First-principles data

crystal; space group; system; theory; volume in LDA [Å³ per atom]; formation energy in LDA [eV per atom]
cesium platinum germanide (Cs2PtGe2); P-1; compare: mixture; DFT-LDA; 30.00; -0.278